Simulation summary

Ag4CuLa8Mg2Zn (P2/m, #10) by DFT (PBEsol) (remark: doubtful: the cell and its end members may not have kept one structure) -> ΔH_mix relative to MgLa4Ag2Zn (R-3m) and MgLa4Ag2Cu (R-3m) -2.656 meV per atom